Compound  Space group  Theory  Near-Fermi-level density of states (DOS, window half-width ≈ 0.2 eV) [states/eV per atom]
orthorhombic Hf3InP  Cmcm, #63  r2SCAN  0.615